Q: What does r2SCAN molecular dynamics give for the recoil ejection of MgF4 from the surface of initially bare MgO(100), then modified (O replaced by 2 F: 11.4 per nm²) (kick along the outward normal to the group MgF4 as a whole with ligands that it shared with its neighbours, which has 1 Mg-F and 7 F-Mg bonds to the surface and whose Mg lies 0.45 Å below the highest atom, 1.41 nm² cell at 0 K, one trajectory after a recoil of 23.88 eV) (remark: the fragment may still share charge with the slab where its flight was stopped)?
A: The force pulling the MgF4 back (at 7.95 fs) is 6.46 eV/Å, the force pulling the MgF4 back (at 15.8 fs) is 6.73 eV/Å, the force pulling the MgF4 back (at 24.54 fs) is 5.76 eV/Å, the force pulling the MgF4 back (at 34.27 fs) is 4.83 eV/Å, the force pulling the MgF4 back (at 44.66 fs) is 4.11 eV/Å and the force pulling the MgF4 back (at 57.92 fs) is 3.34 eV/Å.